Q: What does r2SCAN meta-GGA give for a Zn atom (bonded to 5 O; to 4 O without the defect; 3.99 Å from the defect) at an O vacancy (charge 0; the missing O was bonded to 3 In and 1 Ga; nearest metals In at 2.2 Å, Ga at 2.2 Å, In at 2.4 Å, In at 2.8 Å and In at 3.0 Å) in low-density amorphous structure of InGaZnO$_4$ at 5.53 grams per cubic centimetre (remark: such values missed their lab check; a learned potential made the glass)?
A: The ⁶⁷Zn quadrupole coupling constant (C_Q) is 20.6 MHz and the quadrupole asymmetry parameter η is 0.20.